Calculated properties

[mBEEF] CsScCdBr6 [P312]: formation energy from the elements = -1.75 eV atom⁻¹
[DFT (LDA)] ZnIn2SiO6 [R-3] (remark: doubtful: it includes the strain energy of another functional's geometry): formation energy from the elements = -2.16 eV atom⁻¹
[SCAN+rVV10] Ag4TeSe [P4mm]: formation energy from the elements = -0.03 eV atom⁻¹
[DFT-r2SCAN] CaZn2O3 [Immm]: formation energy from the elements = -2.08 eV atom⁻¹
[PET-MAD-S 1.6 (machine-learned potential)] HfAuAl [F-43m]: formation energy from the elements = -0.51 eV atom⁻¹
[PET-OMat-S (machine-learned potential)] YSc2Rh3Ni6 [C2/m]: formation energy from the elements = -0.41 eV atom⁻¹
[SevenNet-l3i5 (machine-learned potential)] Sr2La2O2Te3 [C2/m]: formation energy from the elements = -2.28 eV atom⁻¹
[r2SCAN+SOC] Fr2K3I2Br3 [C2/m]: formation energy from the elements = -1.93 eV atom⁻¹
[RPA@r2SCAN] Na2GeMoN4 [I-4]: formation energy from the elements = -0.30 eV atom⁻¹
[RPA@r2SCAN] HfRuIrTl [F-43m]: formation energy from the elements = -0.36 eV atom⁻¹
[DFT (LDA)] InAl3As2SbP [Pm]: formation energy from the elements = -0.34 eV atom⁻¹
[DFT-r2SCAN] K2Na2STe [P4mm]: formation energy from the elements = -1.23 eV atom⁻¹
[DFT-PBEsol] Ti6BSb2 [P-62m]: formation energy from the elements = -0.60 eV atom⁻¹
[DFT-HSE06] Ni2In [Fd-3m]: formation energy from the elements = 0.03 eV atom⁻¹
[DFT-r2SCAN] Ir5RhSi4 [C2/m]: formation energy from the elements = -0.71 eV atom⁻¹
[DFT-PBEsol] ZnYScAl [F-43m]: formation energy from the elements = -0.40 eV atom⁻¹